Calculated properties

* WO₃ (No. 14): r2SCAN meta-GGA (remark: without LO-TO splitting) maximum zone-center phonon frequency (no LO-TO splitting) 1076 cm⁻¹
* CaB₂O₄ (No. 192): r2SCAN meta-GGA (remark: without LO-TO splitting) maximum zone-center phonon frequency (no LO-TO splitting) 1523 cm⁻¹
* GaAl₃P₂S₃ (No. 4): r2SCANh (remark: without LO-TO splitting) maximum zone-center phonon frequency (no LO-TO splitting) 519 cm⁻¹
* Ga₂AlV₃O₁₂ (No. 12): r2SCAN+U (remark: without LO-TO splitting) maximum zone-center phonon frequency (no LO-TO splitting) 974 cm⁻¹